First-principles data

[r²SCAN with spin–orbit coupling] Sr3GaSb3 (space group P2_1/c, No. 14): valence spin splitting = 0.00 meV, valence spin splitting coefficient α = 0.00 eV Å, conduction spin splitting = 0.00 meV, conduction spin splitting coefficient α = 0.00 eV Å
[r²SCAN with spin–orbit coupling] SrZnOSe (space group P2_12_12_1, No. 19): valence spin splitting = 9 meV, valence spin splitting coefficient α = 0.12 eV Å, conduction spin splitting = 0.00 meV
[r²SCAN with spin–orbit coupling] InGa2N3 (space group Cc, No. 9): valence spin splitting = 0.00 meV, valence spin splitting coefficient α = 0.08 eV Å, conduction spin splitting = 0.00 meV
[r²SCAN with spin–orbit coupling] Ca2ScVO6 (space group P2_1/c, No. 14): valence spin splitting = 0.00 meV, valence spin splitting coefficient α = 0.00 eV Å, conduction spin splitting = 0.00 meV, conduction spin splitting coefficient α = 0.00 eV Å
[r²SCAN with spin–orbit coupling] KBiMgF6 (space group P-31c, No. 163): valence spin splitting = 0.00 meV, valence spin splitting coefficient α = 0.00 eV Å, conduction spin splitting = 0.00 meV, conduction spin splitting coefficient α = 0.00 eV Å
[r²SCAN with spin–orbit coupling] La2GeBr2 (space group P-3m1, No. 164): valence spin splitting = 0.00 meV, valence spin splitting coefficient α = 0.00 eV Å, conduction spin splitting = 0.00 meV, conduction spin splitting coefficient α = 0.00 eV Å
[r²SCAN with spin–orbit coupling] Ca4GaNbO8 (space group P2_1/c, No. 14): valence spin splitting = 0.00 meV, valence spin splitting coefficient α = 0.00 eV Å, conduction spin splitting = 0.00 meV, conduction spin splitting coefficient α = 0.00 eV Å
[r²SCAN with spin–orbit coupling] Na6O(PO4)I (space group F-43m, No. 216): valence spin splitting = 21 meV, conduction spin splitting = 0.00 meV